First-principles data

* bare Ru(0001), reaction [CH3O3S]* + Ru(tmm)(CO)3 → [CH3O3S]Ru(tmm)(CO)2* + CO (Ru(tmm)(CO)3 = tricarbonyl(trimethylenemethane)ruthenium) at a full inhibitor layer of methanesulfonic acid (bound by MeSO3H → CH3SO3* + ½ H2; 5.7 per nm²), less one molecule per cell,, 1.57 nm² cell: r²SCAN+rVV10 transition-state Ru–O distance (reacting atoms) 2.73 Å, transition-state Ru–C distance (reacting atoms) 2.84 Å
* amorphous SiO2 with 4.1 OH per nm², reaction Ru(tmm)(CO)3 → Ru(tmm)(CO)2* + CO (Ru(tmm)(CO)3 = tricarbonyl(trimethylenemethane)ruthenium) at a full inhibitor layer of (3-aminopropyl)triethoxysilane (bound by APTES + H* → SiC7H18NO2* + C2H6O; 1.4 per nm²), less one molecule per cell,, 1.45 nm² cell: r²SCAN+rVV10 (remark: one patch of a glass that a learned potential made; the slab has a lower form) transition-state Ru–O distance (reacting atoms) 2.70 Å, transition-state Ru–C distance (reacting atoms) 2.66 Å